First-principles data

crystal, space group, system, theory, remark, result, experiment
niobium nickel germanide NbNiGe, I4/mmm, -, HSE06, -, volume 14.1 Å³ per atom, -
ZrSe2, R-3m, at 3 GPa, r2SCAN+D3(BJ), -, lattice constant a 3.735 Å; lattice constant c 18.12 Å; density 5.670 g/cm³; mean distance to the nearest neighbour 2.669 Å; shortest distance from Zr to its first shell of neighbours 2.669 Å; longest distance from Zr to its first shell of neighbours 2.669 Å, ZrSe2 (P-3m1) at ambient pressure: density = 5.47 g/cm³
Ti-Pd-Pt compound Ti6PdPt, Pm-3, -, HISS, -, volume 15.7 Å³ per atom, -
indium bismuth antimonide In4Bi3Sb, P-43m, -, PET-OMAD-S (machine-learned potential), -, transverse speed of sound in a polycrystal 1.565 km/s; elastic Debye temperature 156.3 K, -
Al4P2AsSb, P-42m, -, HSE06, -, calculated smallest direct gap 1.203 eV, -
Ti-Ir-Al compound Ti5Ir4Al, P4/mmm, -, vdW-DF, -, calculated band gap 0.00 eV, -
magnesium mercury sulfide Mg2HgS3, Cc, -, PET-OMAD-S (machine-learned potential), -, shear modulus (Hill average) 16.70 GPa; Young's modulus (Hill average) 45.62 GPa; highest zone-centre vibration of the computed cell 348.5 cm⁻¹; Poisson's ratio (Hill average) 0.366; longitudinal speed of sound in a polycrystal 4.393 km/s; transverse speed of sound in a polycrystal 2.019 km/s, -
Hf-Zr-In compound Hf2ZrIn3, Cmmm, -, PET-OMat-S (machine-learned potential), -, volume 21.8 Å³ per atom, -
ordered Ru5Si0.5Ge0.5, C2/m, -, HSEsol, -, volume 13.1 Å³ per atom, -
KSbF6, Fm-3m, -, PBEsol, -, mean electron effective mass 1.11 electron masses, -
Rh10NiPt, I4/mmm, -, rVV10, doubtful: it includes the strain energy of another functional's geometry, energy of mixing from Rh5Pt and Rh5Ni in the P4/mmm structure -6.682 meV/atom, -
WTaGeSi3, Cm, -, PET-OMAD-S (machine-learned potential), without LO-TO splitting, highest zone-center phonon frequency 374 cm⁻¹, -